trimolybdenum silicide (Mo₃Si) (Pm-3n), N bound to the Si vacancy | r2SCAN (remark: not checked against measurements) | base-10 logarithm of the number of vacancies per host atom needed to bind half of the nitrogen atoms at 100 °C: -29.3 | base-10 logarithm of the number of vacancies per host atom needed to bind half of the nitrogen atoms at 400 °C: -16.4 | base-10 logarithm of the number of vacancies per host atom needed to bind half of the nitrogen atoms at 800 °C: -10.5